Calculated properties

Formula & Symmetry & Theory & Remark & Mixing energy relative to PbO$_2$ and PbS$_2$ in the Pa-3 structure [meV/atom] \\
\hline
OPb$_4$S$_7$ & R3 & PBEsol & doubtful: the cell and its end members may not have kept one structure & 93.71 \\